Computed values

DFT (PBEsol) gives orthorhombic FrKMnF5 (Pmmm) (shear strain of +5.4% between the [001] and [100] directions) (remark: doubtful) a harmonic mean of the directional hole effective masses of 2.079 m₀.

r2SCANh gives monoclinic Ge2SeTe (Cm) a calculated lowest direct band-gap energy E_dir of 1.396 eV.